Simulation summary

AM05 gives TaWC (P3m1) (remark: doubtful: it includes the strain energy of another functional's geometry) a formation energy per atom of -0.37 eV/atom.
LAK predicts that Al2Ga2PBi2Sb (C2) (remark: doubtful: it includes the strain energy of another functional's geometry) has a mixing energy relative to Ga$_{4}$PBi$_{2}$Sb and Al$_{4}$PBi$_{2}$Sb in the I$\bar{4}$2m structure of 2.877 meV/atom.